When molybdenum substituting for titanium (Mo_Ti) in TiV₅Pd₂ in P-4m2 (site fraction 1/4) is calculated with r²SCAN+SOC, the density of states N(E) averaged over approximately E_F ± 0.4 eV is 1.188 states/eV per atom.
When indium substituting for copper (InCu) in SrCu₃O₄ in Pm-3n (site fraction 1/12) is calculated with r²SCAN, the density of states N(E) averaged over approximately E_F ± 0.4 eV is 0.370 states/eV per atom.
When Li substituting for Au (site 1 of 3) in Ba2Au4Sn3Sb in C222 (1 in 12) is calculated with HSE06, the density of states N(E) averaged over approximately E_F ± 0.4 eV is 0.379 states/eV per atom.
We ran HSE06 on titanium substituting for vanadium (Ti_V) in Sc₃VRu₄ in R-3m (site fraction 1/4) and found that its density of states N(E) averaged over approximately E_F ± 0.4 eV is 0.429 states/eV per atom.
We ran GGA-PBEsol on In₂Al₂N₃Sb in Pm and found that its density of states N(E) averaged over approximately E_F ± 0.4 eV is 0.155 states/eV per atom.
We ran HSE06 on Ta3V8Au in P3m1 and found that its density of states N(E) averaged over approximately E_F ± 0.4 eV is 0.682 states/eV per atom.
We ran r²SCAN+rVV10 on aluminum substituting for hafnium (AlHf) in 1T-HfTe₂ (site fraction 1/9) and found that its density of states N(E) averaged over approximately E_F ± 0.4 eV is 0.196 states/eV per atom.
When vanadium substituting for aluminum in MoSi2-type Cr₂Al (site fraction 1/9) is calculated with r²SCAN-L, the density of states N(E) averaged over approximately E_F ± 0.4 eV is 0.758 states/eV per atom.
When neutral hydrogen in an interstitial position (Hᵢ) in Sr₂AgSn₅ in I4mm (simulation box of 32 atoms) is calculated with MS-PBEl, the density of states N(E) averaged over approximately E_F ± 0.4 eV is 0.387 states/eV per atom.
We ran WC on In₃Al₅P₆Sb₂ in Cm and found that its density of states N(E) averaged over approximately E_F ± 0.4 eV is 0.086 states/eV per atom.
When FeOsAl₄ in Pmc2₁ is calculated with rMGGAC, the density of states N(E) averaged over approximately E_F ± 0.4 eV is 0.433 states/eV per atom, the spin polarization ratio near the Fermi energy is 4.91 % and the largest atomic spin magnetic moment is 1.803 μ_B.
We ran HSE06 on HfZrTiNi4As4 in Pm (remark: doubtful: the average over energy may be far from the value at the Fermi level itself, and can even change the other way) and found that its density of states N(E) averaged over approximately E_F ± 0.4 eV is 0.199 states/eV per atom.
We ran r²SCAN+SOC on a neutral H interstitial in Hf2AlN MAX phase in P63/mmc (32-atom cell) and found that its density of states N(E) averaged over approximately E_F ± 0.4 eV is 0.321 states/eV per atom.
We ran GGA-PBEsol on Rh substituting for V in VSe in P63/mmc (1 in 18) (remark: not the ground state) and found that its density of states N(E) averaged over approximately E_F ± 0.4 eV is 0.993 states/eV per atom, its spin polarization ratio near the Fermi energy is 45.75 %, its net spin magnetic moment per cell is 33.16 μ_B and its largest atomic spin magnetic moment is 1.895 μ_B.
When a neutral gallium monovacancy (VGa) (site 2 of 2) in Sc₉Ga₃O₂ in P-3m1 (simulation box of 28 atoms) is calculated with r²SCAN+SOC, the density of states N(E) averaged over approximately E_F ± 0.4 eV is 0.910 states/eV per atom.
When Mg₂NiTe₃ in P6₃22 is calculated with MVS (remark: not the ground state; doubtful), the density of states N(E) averaged over approximately E_F ± 0.4 eV is 0.493 states/eV per atom.
We ran GGA-PBEsol on palladium substituting for ruthenium (PdRu) in Ti₂TaRu₄Al in P4/mmm (site fraction 1/16) and found that its density of states N(E) averaged over approximately E_F ± 0.4 eV is 0.348 states/eV per atom.
We ran r²SCAN on a neutral tin self-interstitial (Snᵢ) in MgLaSn in P31m (simulation box of 27 atoms) and found that its density of states N(E) averaged over approximately E_F ± 0.4 eV is 0.530 states/eV per atom.
When HfOsAs in P31m is calculated with AM05, the density of states N(E) averaged over approximately E_F ± 0.4 eV is 0.454 states/eV per atom.
When manganese substituting for molybdenum (MnMo) (site 1 of 2) in Mo₂GaC in R3m (7.14% Mn doping) is calculated with GGA-PBEsol, the density of states N(E) averaged over approximately E_F ± 0.4 eV is 0.545 states/eV per atom, the spin polarization ratio near the Fermi energy is 0.39 %, the net spin magnetic moment per cell is 2.613 μ_B and the largest atomic spin magnetic moment is 2.136 μ_B.
When platinum substituting for silver (PtAg) (site 1 of 3) in Ba₂Ag₄Zn₃Ga in C222 (site fraction 1/12) is calculated with GGA-PBEsol, the density of states N(E) averaged over approximately E_F ± 0.4 eV is 0.495 states/eV per atom.
We ran HSE06 on Ni₁₀AlGaAs₂ in I4/mmm and found that its density of states N(E) averaged over approximately E_F ± 0.4 eV is 0.154 states/eV per atom.
We ran r²SCAN+SOC on Hf₂TaMoSi₂ in Pmn2₁ and found that its density of states N(E) averaged over approximately E_F ± 0.4 eV is 0.263 states/eV per atom.
We ran HSEsol on Zr₄NiP in P4/mcc and found that its density of states N(E) averaged over approximately E_F ± 0.4 eV is 0.634 states/eV per atom.